According to GGA-PBEsol, RbK3N4F2 (Cm, #8) has a volume of 18.8 Å³/atom.
According to GFN1-xTB (tight binding), rock-salt InN (Fm-3m) (+4.5% shear strain between [110] and [001]) has a lowest optical phonon at the zone centre (negative if imaginary) of 252.2 cm⁻¹.
According to HSEsol, Zr4CN (Cmmm) (-2% biaxial strain in the (010) plane) has a calculated band gap of 0.00 eV.
At the WC level, Rb2AlF6 (P-3m1) shows a density of states within about 0.2 eV of the Fermi level of 1.605 states/eV per atom, a shear modulus (Hill average) of 11.25 GPa, a Young's modulus (Hill average) of 29.66 GPa, an elastic constant C11 of 53.79 GPa, an elastic constant C12 of 23.82 GPa and an elastic constant C13 of 17.73 GPa.
At the GGA-PBEsol level, NaCsTe (F-43m, #216) shows a mean electron mass of 0.28 m_e.
According to HSE06 hybrid DFT, Zr5Te (Cmmm, #65) (at 8 GPa) has a lowest optical phonon at the zone centre (negative if imaginary) of -69.19 cm⁻¹.
At the vdW-DF-cx level, NaLi2Sb (Fm-3m) shows an energy of formation of -0.61 eV/atom.
According to r2SCAN meta-GGA, YAlN2 (P3m1) has an energy of formation of -1.46 eV/atom.
At the r2SCAN meta-GGA level, Rb2CdZnSb2 (P-6m2, #187) shows an energy of formation of -0.49 eV/atom.
According to MACE-MPA-0 (machine-learned potential), LaPbO2Br (I4mm, #107) (-1% biaxial strain in the (001) plane) has a volume of 22.3 Å³/atom.
At the r2SCAN meta-GGA level, ZrCoNiSi2 (I-4m2) (-1% uniaxial strain along [001]) shows a density of states within about 0.2 eV of the Fermi level of 0.377 states/eV per atom, a spin polarisation near the Fermi level of 8.37 %, a largest spin moment on one atom of 0.998 μB, an energy relative to the unstrained cell of 0.910 meV/atom and a uniaxial stress, positive in tension of -2.283 GPa.
According to r2SCAN-L, Cu2Ge (P-62m) has a calculated band gap of 0.00 eV.
According to B3PW91, Al5As2Sb3 (Imm2, #44) has a calculated band gap of 1.86 eV.
According to HSE06 hybrid DFT, InGa5ScSb7 (R3m, #160) (on the lattice of InGa5AlSb7) has a calculated smallest direct gap of 0.773 eV.
According to DFT-LDA, HfScZn2 (Fm-3m, #225) has a volume of 16.9 Å³/atom.
At the HSE06 hybrid DFT level, PbHg2ZnS4 (I-42m) (remark: without LO-TO splitting) shows a top optical phonon of 296 cm-1.